Computed values

Task: estimate the SevenNet-l3i5 (machine-learned potential) result for ordered Sr₀.₅Ca₀.₅HfO₃ (#44) (remark: without LO-TO splitting).
Answer: ω_max(Γ) 785 cm-1